At the r²SCAN level, chlorine interstitial defect in a-In-Ga-O, In/Ga = 3/1 (charge -1, as a chloride ion, with Cl bonded to In at 2.47 Å, In at 2.64 Å, Ga at 2.69 Å) (remark: a learned potential made the glass) shows a largest harmonic vibrational wavenumber with only the defect atoms free to move of 265 cm⁻¹ and a q_Bader of that Cl of -0.64 e. At the r²SCAN level, a single N-for-O substitution in an amorphous oxide with cation composition In:Ga:Zn = 1:3:2 (charge -1, as a nitride ion, with N bonded to Ga at 1.88 Å, Zn at 1.94 Å, Zn at 1.99 Å, Ga at 2.00 Å) (remark: a learned potential made the glass) shows a largest harmonic vibrational wavenumber with only the defect atoms free to move of 684 cm⁻¹ and a q_Bader of that N of -1.58 e.